{"formula": "CuHfSiAs", "sg": "P4/nmm, tetragonal", "case": "[001]–[100] shear strain: +2.25%", "xc": "DFT (LDA)", "density of electronic states g(E) within roughly 0.2 eV on either side of the Fermi level [states/eV per atom]": 0.182}